Computed values

Within DFT (LDA), In$_{6}$AuNiCoPd (Pm) is found to have a near-Fermi-level density of states (DOS, window half-width ≈ 0.4 eV) of 0.395 states/eV per atom.
Within DFT-PBEsol, Cu-site Pt (Pt$_{\mathrm{Cu}}$) (6-fold site) in CdCuGd (P31m) (1 in 9) is found to have a near-Fermi-level density of states (DOS, window half-width ≈ 0.4 eV) of 1.000 states/eV per atom, a spin polarisation near the Fermi level of -20.08 %, a total spin magnetic moment of the cell of 65.54 μ_B and a maximum atom-resolved spin moment of 7.047 μ_B.
Within DFT (r2SCAN), ZnMg$_{5}$Ca$_{8}$ (Cmmm) is found to have a near-Fermi-level density of states (DOS, window half-width ≈ 0.4 eV) of 0.733 states/eV per atom and an energy relative to the composition-weighted average of Ca$_{4}$Mg$_{3}$ and Ca$_{4}$Zn$_{3}$ in their I4/mmm forms of 2.178 meV/atom.
A neutral W monovacancy (V$_{\mathrm{W}}$) (site 1 of 3) in W$_{3}$NbS$_{7}$Se (P3m1) (36-atom cell) was studied in vdW-DF-cx, where its near-Fermi-level density of states (DOS, window half-width ≈ 0.4 eV) equals 0.370 states/eV per atom.
A neutral Sr monovacancy (V$_{\mathrm{Sr}}$) in AgSrO$_{2}$ (P4/mmm) (32-atom cell) was studied in MS-B86bl, where its near-Fermi-level density of states (DOS, window half-width ≈ 0.4 eV) equals 0.233 states/eV per atom.
Within hybrid DFT (HSE06), Si-site Pb (Pb$_{\mathrm{Si}}$) in Pd$_{5}$Si (Cmcm) (1 in 6) is found to have a near-Fermi-level density of states (DOS, window half-width ≈ 0.4 eV) of 0.443 states/eV per atom.
A neutral H interstitial in V6IrAl (Pm-3) (32-atom cell) was studied in DFT (r2SCAN), where its near-Fermi-level density of states (DOS, window half-width ≈ 0.4 eV) equals 0.862 states/eV per atom.
Al$_{12}$Cr (Im-3) was studied in rMS-RPBEl, where its near-Fermi-level density of states (DOS, window half-width ≈ 0.4 eV) equals 0.383 states/eV per atom.
Al$_{32}$WPd$_{15}$ (Im-3m) was studied in hybrid DFT (HSE06) (remark: doubtful), where its near-Fermi-level density of states (DOS, window half-width ≈ 0.4 eV) equals 0.311 states/eV per atom.
Within DFT-PBEsol, Ti-site Nb (Nb$_{\mathrm{Ti}}$) in AlAuMoTi (Pmmm) (1 in 8) is found to have a near-Fermi-level density of states (DOS, window half-width ≈ 0.4 eV) of 0.614 states/eV per atom.
Within hybrid DFT (HSE06), Al-site Si (Si$_{\mathrm{Al}}$) in Al$_{8}$Cu$_{3}$Ru (Pm-3m) (1 in 32) is found to have a near-Fermi-level density of states (DOS, window half-width ≈ 0.4 eV) of 0.318 states/eV per atom.
Bi substituting for Sb in Pd6SiSb2 (P31m) (1 in 12) was studied in DFT (LDA), where its near-Fermi-level density of states (DOS, window half-width ≈ 0.4 eV) equals 0.338 states/eV per atom.
Within AM05, NiPt$_{2}$Te$_{6}$ (P-31m) is found to have a near-Fermi-level density of states (DOS, window half-width ≈ 0.4 eV) of 0.448 states/eV per atom.
Within r2SCAN-L, La2ZrRh4Sb3 (P-4m2) is found to have a near-Fermi-level density of states (DOS, window half-width ≈ 0.4 eV) of 0.737 states/eV per atom.
Within optB86b-vdW, Y-site Ca (Ca$_{\mathrm{Y}}$) in AlScYMg (F-43m) (1 in 8) is found to have a near-Fermi-level density of states (DOS, window half-width ≈ 0.4 eV) of 0.677 states/eV per atom.
Within DFT-PBEsol, Si-site Re (Re$_{\mathrm{Si}}$) in β1-trinickel silicide (1 in 8) is found to have a near-Fermi-level density of states (DOS, window half-width ≈ 0.4 eV) of 0.642 states/eV per atom.